Simulation summary

| formula | symmetry | functional | result |
|---|---|---|---|
| B5CaNa3O10 | P-1 | r²SCAN | shortest B–O bond length 1.31 Å; shortest Na–O bond length 2.22 Å; shortest Ca–O bond length 2.25 Å |
| BrCl3PtTl2 | Amm2 | r2SCAN+rVV10 | shortest Pt–Cl bond length 2.31 Å; shortest Pt–Br bond length 2.44 Å; shortest Tl–Cl bond length 3.24 Å |
| IrPtSi4Y2 | Amm2 | r²SCAN | shortest Ir–Si bond length 2.34 Å; shortest Pt–Si bond length 2.35 Å; shortest Y–Si bond length 3.09 Å; shortest Y–Pt bond length 3.15 Å |
| Ba2Cu2AlF11 | P32 | r2SCAN+U | shortest Al–F bond length 1.77 Å; shortest Cu–F bond length 1.88 Å; shortest Ba–F bond length 2.67 Å |
| CsGaS4Sn | P21/m | r2SCAN+rVV10 | shortest Ga–S bond length 2.29 Å; shortest Sn–S bond length 2.39 Å; shortest Cs–S bond length 3.49 Å |
| BiCsSSe | R3m | r2SCAN+rVV10 | shortest Bi–S bond length 2.87 Å; shortest Bi–Se bond length 2.95 Å; shortest Cs–S bond length 3.48 Å |
| Li2CdUCl8 | P2/m | r2SCAN+U | shortest Li–Cl bond length 2.45 Å; shortest Cd–Cl bond length 2.52 Å; shortest U–Cl bond length 2.60 Å |
| Cs6I8Pb | R-3 | r2SCAN+rVV10 | shortest Pb–I bond length 3.25 Å; shortest Cs–I bond length 3.81 Å |
| Li2InGaTe4 | I-4 | r2SCAN+rVV10 | shortest Ga–Te bond length 2.62 Å; shortest Li–Te bond length 2.72 Å; shortest In–Te bond length 2.80 Å |
| Ge2Mn5 | Ibam | r²SCAN | shortest Mn–Ge bond length 2.57 Å |
| MgMn2O4 | I41/a | r2SCAN+U | shortest Mn–O bond length 1.92 Å; shortest Mg–O bond length 1.99 Å |
| AgBr5CaHg | C2/c | r2SCAN+rVV10 | shortest Hg–Br bond length 2.55 Å; shortest Ag–Br bond length 2.57 Å; shortest Ca–Br bond length 2.84 Å |
| InPd6Zn3 | P21/m | r²SCAN | shortest Pd–Zn bond length 2.54 Å; shortest Pd–Pd distance 2.67 Å; shortest Pd–In bond length 2.71 Å |
| CoIn2Se4 | I-42m | r2SCAN+rVV10 | shortest Co–Se bond length 2.41 Å; shortest In–Se bond length 2.60 Å |
| BaNiPuS3 | Cmcm | r²SCAN | shortest Ni–S bond length 2.29 Å; shortest Pu–S bond length 2.68 Å; shortest Ba–S bond length 3.14 Å |
| I8K2Sn3 | C2/m | r2SCAN+rVV10 | shortest Sn–I bond length 3.08 Å; shortest K–I bond length 3.48 Å |
| Cs3La2PuS6 | C2/m | r2SCAN+rVV10 | shortest Pu–S bond length 2.84 Å; shortest La–S bond length 2.91 Å; shortest Cs–S bond length 3.49 Å |
| B2O6PbRa | R-3 | r²SCAN | shortest B–O bond length 1.38 Å; shortest Pb–O bond length 2.17 Å; shortest Ra–O bond length 2.78 Å |
| CsS4SiSm | P212121 | r2SCAN+rVV10 | shortest Si–S bond length 2.10 Å; shortest Sm–S bond length 2.83 Å; shortest Cs–S bond length 3.43 Å |
| CaSn2Sr | Pmc21 | r²SCAN | shortest Sn–Sn distance 2.92 Å; shortest Sr–Sn bond length 3.32 Å; shortest Ca–Sn bond length 3.37 Å |
| Mg2MnNi2 | Immm | r²SCAN | shortest Ni–Ni distance 2.29 Å; shortest Mn–Ni bond length 2.41 Å; shortest Mg–Ni bond length 2.66 Å |
| Cl8Cs3HgK3 | R-3m | r2SCAN+rVV10 | shortest Hg–Cl bond length 2.72 Å; shortest K–Cl bond length 3.10 Å; shortest Cs–Cl bond length 3.40 Å |
| Np3CmO8 | P-1 | r2SCAN+U | shortest Np–O bond length 2.11 Å; Cm–O nearest-neighbor distance 2.39 Å |
| AuO3Y | Pbcm | r²SCAN | shortest Au–O bond length 1.98 Å; shortest Y–O bond length 2.29 Å |